Calculated properties

amorphous gallium-zinc oxide (1:5 Ga:Zn), Zn atom (bonded to 4 O and 1 H; to 4 O without the defect; 1.68 Å from the defect) at interstitial H (charge -1; as H on metal; nearest metals Zn at 1.7 Å, Zn at 1.7 Å, Ga at 2.9 Å, Zn at 3.2 Å and Zn at 3.2 Å) by DFT-r2SCAN (remark: such values missed their lab check; a learned potential made the glass; usually not the lowest form at this charge) => C_Q(⁶⁷Zn) -14.7 MHz, electric-field-gradient (EFG) asymmetry η 0.80